When an O atom (neighbours Ga at 1.82 Å (which has 4 O), In at 2.12 Å (4 O), In at 2.18 Å (6 O), In at 2.47 Å (5 O); 3.09 Å from the defect) at an O vacancy holding one H (charge 0; as H on metal; the missing O was bonded to 2 In, 1 Ga and 1 Zn; nearest metals In at 2.1 Å, Zn at 2.2 Å, In at 2.3 Å, Ga at 3.2 Å and Ga at 3.4 Å) in a-InGaZnO4 obtained at a quenching rate of 270 K ps⁻¹ is calculated with LAK on r²SCAN geometries (remark: a learned potential made the glass; it may ionize in a larger cell; this form is never the stable one in HSE06), the local s spin magnetization inside the PAW sphere is 0.009 electrons and the p component of the local spin magnetization in the PAW sphere is 0.046 electrons.